Calculated properties

- a-InGaZnO4, Zn atom (bonded to 4 O; to 3 O without the defect; 3.78 Å from the defect) at an O vacancy (charge +2; the missing O was bonded to 2 In and 2 Zn; nearest metals Zn at 2.2 Å, In at 2.3 Å, In at 2.4 Å, Zn at 2.5 Å and Zn at 3.4 Å): LAK on r2SCAN geometries (remark: such values missed their lab check; a learned potential made the glass) ⁶⁷Zn NQCC (C_Q) 23.6 MHz